Computed values

According to TPSS, the (010) surface of HfY2GeO7 (#8) (9.3-Å-thick slab) has an ionization potential of 5.7 eV. According to HSE06@PBE, the (11-20) surface of Ca3S2Se (#187) (6.0-Å-thick slab) has an ionization potential of 5.0 eV. According to DFT-PBE, the (11-20) surface of ordered Sn0.5Ge0.5Se0.5Te0.5 (#160) (6.3-Å-thick slab) has an ionization potential of 4.8 eV. According to DFT (LDA), the (11-20) surface of InGaZnO4 (IGZO) (#160) (6.6-Å-thick slab) has an ionization potential of 6.6 eV. According to DFT-PBEsol, the (110) surface of B1 calcium telluride (15.6-Å-thick slab) has an ionization potential of 4.3 eV. At the DFT-r2SCAN level, the (010) surface of In3AlGaN2As3 (Cm) (3.9 Å film) shows an ionization potential of 5.7 eV. According to PBE+D3(BJ), an isolated sheet of MoSSe (#164) (3-layer slab) (remark: doubtful) has an ionization potential of 4.6 eV. According to DFT-r2SCAN, the (11-20) surface of PdHfO3 (R-3) (11.0 Å film) (remark: doubtful: the cells may differ in a second way, such as a distortion that only some of them made, so their differences needn't come from the stated change) has an ionization potential of 6.1 eV. At the DFT (LDA) level, an isolated sheet of ordered In0.5Ga0.5S (#160) (1-layer-thick film) (remark: doubtful) shows an ionization potential of 6.7 eV. According to HSE06@PBE, an isolated sheet of ordered W0.5Mo0.5Te2 (#51) (3-layer slab) has an ionization potential of 4.8 eV. According to DFT-r2SCAN, the (010) surface of AlGaInAs3 (#44) (8.2-Å-thick slab) has an ionization potential of 5.3 eV. At the rev-vdW-DF2 level, the (010) surface of Sr3As4 (Fdd2) (4.4 Å film) shows an ionization potential of 3.5 eV. At the r2SCAN+D4 level, an isolated sheet of ordered In0.5Ga0.5Se (#164) (1-layer-thick film) (remark: doubtful) shows an ionization potential of 6.4 eV. At the rev-vdW-DF2 level, an isolated sheet of CdI2-type platinum diselenide (1-layer-thick film) shows an ionization potential of 5.8 eV. At the rSCAN level, the (110) surface of ZB gallium arsenide (10.2-Å-thick slab) shows an ionization potential of 5.3 eV. Measurements on it find an ionisation energy of 5.5 eV (zinc blende, single crystal, (110) face, cleaved in UHV). According to B3LYP, the (100) surface of TiGeO4 (#65) (6.4-Å-thick slab) has an ionization potential of 9.2 eV. According to DFT-PBE, the (100) surface of AlIn2As3 (#119) (8.5-Å-thick slab) has an ionization potential of 5.0 eV. According to PW91, the (001) surface of c-silicon (hydrogen-terminated film, 16.3 Å thick) has an ionization potential of 4.9 eV. According to DFT-PBEsol, the (100) surface of ZrO2 (P42/nmc) (7.2 Å film) has an ionization potential of 5.9 eV. According to DFT (LDA), a sheet of YInSSe2 (R3m) (3 layers) (remark: doubtful) has an ionization potential of 7.1 eV. According to PBE0@PBE, an isolated sheet of GaS (gallium(II) sulfide) (#166) (3-layer slab) has an ionization potential of 6.6 eV. Experiment gives GaS (P63/mmc) an ionisation energy of 6.5 eV. At the DFT-PBE level, the (110) surface of hawleyite (cadmium sulphide) (18.5-Å-thick slab) shows an ionization potential of 6.0 eV. In experiments on CdS (phase not stated), the ionisation energy is 6.7 eV (single crystal, (110) face, 1x1 surface). At the DFT-PBE level, the (11-20) surface of SnGe4C (#156) (3.9-Å-thick slab) shows an ionization potential of 4.5 eV. According to TPSS, the (11-20) surface of AlGaO3 (#160) (7.7-Å-thick slab) has an ionization potential of 6.7 eV.